{"formula": "hydroxylated α-Al2O3(1-102), with 4.1 terminal OH and 4.1 bridging OH per nm², after replacing 5.8 OH per nm² by F", "case": "periodic surface cell, 1.22 nm² in area", "xc": "r²SCAN+rVV10", "remark": "a rebuilt layer, which a real surface needn't reach; the starting surface has a lower form", "initial-state mean Bader charge of the surface aluminum atoms that go on to bond 1 added F [e]": 2.59, "final-state mean Bader charge of surface aluminum bonded to 1 added F [e]": 2.60, "mean d(Al–O) of intact back bonds, pre-modification, surface Al receiving 1 added F [angstrom]": 1.922, "average backbond length to O after the modification for surface Al bound to 1 of the added F (intact backbonds only) [angstrom]": 1.880}
{"formula": "hydroxylated, reconstructed tetragonal SrTiO3(001) with a SrO termination, twofold Sr-bridging OH and lattice OH, after adsorbing 5.0 HF per nm²", "case": "periodic surface cell, 1.21 nm² in area", "xc": "r²SCAN+rVV10", "remark": "a rebuilt layer, which a real surface needn't reach", "initial-state mean Bader charge of the surface strontium atoms that go on to bond 1 added F [e]": 1.63, "final-state mean Bader charge of surface strontium bonded to 1 added F [e]": 1.66, "mean d(Sr–O) of intact back bonds, pre-modification, surface Sr receiving 1 added F [angstrom]": 2.601, "average backbond length to O after the modification for surface Sr bound to 1 of the added F (intact backbonds only) [angstrom]": 2.666}
{"formula": "hexagonal La2O3(0001), originally bare, with an adsorbed HBr density of 0.8 nm⁻²", "case": "periodic surface cell, 1.20 nm² in area", "xc": "r²SCAN+rVV10", "initial-state mean Bader charge of the surface oxygen atoms that go on to bond 1 added H [e]": -1.38, "final-state mean Bader charge of surface oxygen bonded to 1 added H [e]": -1.34, "mean d(O–La) of intact back bonds, pre-modification, surface O receiving 1 added H [angstrom]": 2.348, "average backbond length to La after the modification for surface O bound to 1 of the added H (intact backbonds only) [angstrom]": 2.531}